DFT results

## YAlN2 (P3m1)
PBEsol results
static dielectric constant κ: 12.2

## ordered Zn0.5Cd0.5N6 (P1)
PBEsol results
static dielectric constant κ: 5.8